Compound	Symmetry	System	Functional	Result
Co-Cu compound Co₉Cu	Amm2, orthorhombic	-	PBEsol	net magnetization 1.45 μB per atom
ordered Ga₀.₅Al₁.₅O₃	R3, rhombohedral	+3% uniaxial strain along [0001]	PBEsol	a-axis lattice constant 4.808 Å; unit-cell parameter c 13.52 Å; ρ 4.539 g/cm3; average nearest-neighbour interatomic distance 1.882 Å; smallest first-neighbour distance of gallium 1.919 Å; longest Ga–X distance (X = first-shell neighbor) 2.106 Å